Computed values

We ran RPBE//r2SCAN+rVV10 on the removal of one surface atom as SiCl(g) on Si(100)-(2×1), with one H on each dimer atom, after replacing 0.8 H per nm² by Cl (1.18 nm² cell) (remark: not checked against measurements; an upper bound) and found that its energy of removal at the most favourable site found, using surface ligands where any are needed is 5.30 eV.